Simulation summary

At the DFT-PBEsol level, Al3P2As (space group P3m1) (-1.6% biaxial strain in the (0001) plane) shows a lowest optical phonon at the zone centre (negative if imaginary) of 72.49 cm⁻¹ and a mean electronic relative permittivity of 8.669.

At the SevenNet-l3i5 (machine-learned potential) level, trirutile ZnTa2O6 shows a lowest optical phonon at the zone centre (negative if imaginary) of 34.82 cm⁻¹.

At the SevenNet-l3i5 (machine-learned potential) level, NaYPd10 (space group P6/mmm) shows a lowest optical phonon at the zone centre (negative if imaginary) of -28.21 cm⁻¹.

At the MACE-MPA-0 (machine-learned potential) level, PdNi3Ge4 (space group P21/m) shows a lowest optical phonon at the zone centre (negative if imaginary) of 80.29 cm⁻¹.

According to rVV10, SnSO4 (space group Pnma) (at 3 GPa) has a lowest optical phonon at the zone centre (negative if imaginary) of 16.26 cm⁻¹.

According to SevenNet-l3i5 (machine-learned potential), CuBiF4 (space group Cmmm) (remark: doubtful: it relaxed to a cell whose proportions differ from the given one's by over 8%) has a lowest optical phonon at the zone centre (negative if imaginary) of -65.31 cm⁻¹.

At the DFT (LDA) level, CoP6Te2 (space group P-62m) shows a lowest optical phonon at the zone centre (negative if imaginary) of -225.0 cm⁻¹.

At the DFT-PBEsol level, half-Heusler YPdBi (space group F-43m) shows a lowest optical phonon at the zone centre (negative if imaginary) of 132.5 cm⁻¹.